DFT results

* LaPdGe2Si (space group I4mm): rev-vdW-DF2 average volume per atom 20.2 Å^3/atom